First-principles data

formula, space group, system, theory, result, expt.
Au4AgCu2, "Pbam, no. 55", -, r²SCAN, cell parameter a 5.357 angstrom; lattice parameter b 10.34 angstrom; unit-cell parameter c 4.196 angstrom, -
Al8As7Sb, Pmm2, -, r²SCAN, cell parameter a 4.060 angstrom; lattice parameter b 8.126 angstrom; unit-cell parameter c 11.46 angstrom, -
TiHf2NbO8, "Cmmm, no. 65", -, r²SCAN, cell parameter a 6.700 angstrom; lattice parameter b 6.785 angstrom; unit-cell parameter c 6.321 angstrom; crystallographic density Dx 7.232 g/cm^3; mean nearest-neighbour distance 2.007 angstrom; smallest interatomic separation 1.992 angstrom, -
Co3Ni3Cu, "R3m, no. 160", "Pd substitutional on Co (next to 9 Co and 3 Ni), with 8.33% palladium", GGA-PBEsol, cell parameter a 2.469 angstrom; unit-cell parameter c 42.53 angstrom; average distance from the dopant site to its 12 nearest neighbors 2.492 angstrom; ΔV/V (per-atom volumes) 1.626 %, -
Mo5Al3, "C2/c, no. 15", "Cr substitutional on Mo (14-fold site), 1 out of 20", GGA-PBEsol, cell parameter a 11.01 angstrom; lattice parameter b 9.851 angstrom; unit-cell parameter c 4.915 angstrom; average distance from the dopant site to its 14 nearest neighbors 2.800 angstrom; ΔV/V (per-atom volumes) -0.907 %, -
FeCo3Si4, R3, "As substituting for Si (next to 6 Co, 1 Fe and 6 Si), 1 in 16", r²SCAN, cell parameter a 6.267 angstrom; unit-cell parameter c 7.584 angstrom; average distance from the dopant site to its 13 nearest neighbors 2.569 angstrom; ΔV/V (per-atom volumes) 1.068 %, -
SrCa2Cu9, "C2/m, no. 12", "Fe substitutional on Cu (site 2 of 3), 1 out of 27", r²SCAN, cell parameter a 9.077 angstrom; lattice parameter b 5.238 angstrom; unit-cell parameter c 8.801 angstrom; average distance from the dopant site to its 6 nearest neighbors 2.530 angstrom; ΔV/V (per-atom volumes) 0.247 %, -
Bi2SSe2, "R3m, no. 160", -, HSE06+D3, cell parameter a 4.092 angstrom; unit-cell parameter c 29.21 angstrom; crystallographic density Dx 7.148 g/cm^3; mean nearest-neighbour distance 2.834 angstrom; average interlayer distance d 9.738 angstrom, -
BaPbOsO6, P312, -, HSE, cell parameter a 5.662 angstrom; unit-cell parameter c 5.488 angstrom, -
Zr3NbSi4C8, "Pm, no. 6", "B substitutional on C (site 1 of 8), 1 out of 16", r²SCAN, cell parameter a 5.673 angstrom; lattice parameter b 3.271 angstrom; unit-cell parameter c 11.07 angstrom; average distance from the dopant site to its 4 nearest neighbors 2.072 angstrom; ΔV/V (per-atom volumes) 1.055 %, -
KH4F5, "I4_1/a, no. 88", -, HSE, cell parameter a 6.370 angstrom, "a = 6.384, c = 13.227 Å (scheelite type, single crystal, single-crystal X-ray diffraction)"
HfW3N2, "P4mm, no. 99", "C substitutional on N (next to 4 Hf and 2 W), 1 out of 8", r²SCAN, cell parameter a 3.117 angstrom; unit-cell parameter c 7.795 angstrom; average distance from the dopant site to its 6 nearest neighbors 2.213 angstrom; ΔV/V (per-atom volumes) 0.424 %, -